Calculated properties

According to r²SCAN+rVV10, the reaction CF3C2H4SH → C3H4F3S* + H* (by S-H scission, opening one of the surface's Si-O bonds) on amorphous SiO2 with 4.1 OH per 100 Å² of surface (1.45 nm² cell) (remark: one patch of a glass that a learned potential made; the slab has a lower form) has a QTAIM charge of the reacting Si atom at the transition state of 3.26 e, a QTAIM charge of the reacting O atom at the transition state of -1.56 e, a QTAIM charge of the reacting S atom at the transition state of -0.56 e and a QTAIM charge of the reacting H atom at the transition state of 0.48 e.